First-principles data

decomposition of surface-bound CH3CH2I to surface-bound CH2CH2I and H on Mo(110) with 2.7 coadsorbed CH2CHCH2 per nm², slab cell with a surface area of 1.12 nm²
functional: r2SCAN+rVV10//rev-vdW-DF2
remark: the same calculation in rev-vdW-DF2 missed its lab check on clean surfaces' barriers; the barrier may be too high, as the path starts above the reactants' lowest state; the clean surface's value is doubtful; the saddle is mainly another motion than the bond's breaking; further bonds break past the saddle
ΔEa,app (covered − clean), with gas-phase reference states: 0.70 eV

the reaction chd* → cyclo[CH2CHCHCHCHCH]* + H* on Ru(0001) precovered with 1.9 (EtCp) per nm², 1.59 nm² cell, chd: 1,3-cyclohexadiene
functional: RPBE//rev-vdW-DF2
remark: the clean surface's cell may differ in width
ΔEa,app (covered − clean), with gas-phase reference states: 1.05 eV

BH decomposition (BH* → B* + H*) over F-modified Ir(211) with 14.6 F adatoms per nm², slab cell with a surface area of 1.09 nm²
functional: RPBE//rev-vdW-DF2
remark: the layer has a lower arrangement that the search missed; the layer rearranges into a lower form than its reference; the clean surface's value is doubtful; the top lies below the separated reactants or products
ΔEa,app (covered − clean), with gas-phase reference states: 1.38 eV

the reaction Rh(acac)3* → Rh(acac)2* + acac* on Rh(111) precovered with 5.1 O per nm², 1.57 nm² cell, acac: acetylacetonate
functional: rev-vdW-DF2
remark: this method missed its lab check on clean surfaces' barriers; DFT didn't follow the whole path; the clean surface's value is doubtful
ΔEa,app (covered − clean), with gas-phase reference states: 1.16 eV